## Cs$_{3}$AuO$_{2}$ (space group P2$_{1}$/c)
r²SCAN+rVV10 results
theoretical least direct gap with spin-orbit coupling: 2.09 eV

## K$_{2}$YNb$_{5}$O$_{15}$ (space group Cmmm)
r2SCAN results
elastic constant (C11): 336 GPa
elastic constant (C12): 106 GPa
elastic constant (C13): 70.9 GPa
elastic constant (C22): 318 GPa
elastic constant (C23): 91.1 GPa
elastic constant (C33): 404 GPa

## C11H14AuCl4NOS (space group P-1)
r²SCAN+rVV10 shifted to the HSE06 gap results
onset of direct absorption at 1 per μm: 3.06 eV
theoretical onset above band gap: 0.22 eV
onset of direct absorption at 10 per μm: 3.92 eV
direct absorption at 589 nm: 0.00 per μm
efficiency of an ideal solar cell 0.5 μm thick by direct absorption: 4.5 %

## RhPt4In (space group C2/m)
r2SCAN results
remark: metallic, and in good metals electrons carry most of the heat
bulk over shear modulus: 3.40
longitudinal sound speed: 4.29 km/s
transverse sound speed: 1.98 km/s
mean sound speed: 2.23 km/s
Debye temperature: 265 K
minimum lattice thermal conductivity: 0.73 W/(m K)

## Li$_{6}$IrO$_{6}$ (space group R$\bar{3}$)
r2SCAN results
hole mass (in the ab plane): 4.2 m_e
hole mass (along c): 4.2 m_e

## Li$_{2}$CaAl$_{2}$Ge$_{2}$ (space group R$\bar{3}$m)
r2SCAN results
interband ε2 (3 eV): 24
interband ε2 (5 eV): 6.5

## Pd4CuAgAu2 (space group P4/mmm)
r2SCAN results
mean interband ε2 from 800 to 2500 nm: 30

## Ag2GaAlO4 (space group I-4)
r2SCAN results
field gradient Vzz (Ga): -0.27 ×10²¹ V/m²
field gradient's asymmetry (Ga): 0.00
quadrupole coupling size (Ga): 1.12 MHz
highest NQR line (Ga): 0.559 MHz
field gradient Vzz (Al): 0.012 ×10²¹ V/m²
field gradient's asymmetry (Al): 0.00

## V$_{3}$Cr$_{3}$Ga$_{2}$ (space group R32)
r2SCAN results
electrons per atom (filled shells, Ga 4p): 2.7
band centre from the Fermi level (filled shells, Ga 4p): -3.08 eV

## magnesium orthophosphate-III
r2SCAN results
electron mass (at 16° from [10−1]): 0.47 m_e
electron mass (at 13° from the normal to the ac plane): 0.49 m_e
electron mass (at 12° from [101]): 0.50 m_e

## ZrSe2 (space group I4/m)
r²SCAN+rVV10 results
electron mass (in the ab plane): 4.7 m_e
electron mass (along c): 0.26 m_e

## Hf$_{4}$NiGa (space group I422)
r2SCAN results
theoretical band gap with spin-orbit coupling: 0.00 eV

## Rb$_{4}$NaPa$_{3}$Se$_{8}$ (space group R$\bar{3}$m)
r²SCAN+rVV10 results
theoretical band gap with spin-orbit coupling: 0.25 eV

## CaPdAuGa$_{2}$ (space group P4/nmm)
r2SCAN results
field gradient Vzz (Ca): 0.97 ×10²¹ V/m²
field gradient's asymmetry (Ca): 0.00
quadrupole coupling size (Ca): 0.961 MHz
highest NQR line (Ca): 0.206 MHz
field gradient Vzz (Pd): 2.89 ×10²¹ V/m²
field gradient's asymmetry (Pd): 0.00

## CsCl-type HfPd
r2SCAN results
electrons per atom (filled shells, Hf 5d): 2.9
band centre from the Fermi level (filled shells, Hf 5d): -2.75 eV
electrons per atom (filled shells, Pd 4d): 9.1
band centre from the Fermi level (filled shells, Pd 4d): -4.06 eV

## Cs$_{2}$CeTe$_{3}$O$_{12}$ (space group R$\bar{3}$m)
r2SCAN results
energy above hull: 0.0 meV/atom
cohesive energy: 4.31 eV/atom
density: 5.51 g/cm³
formation energy with spin-orbit coupling: -1.733 eV/atom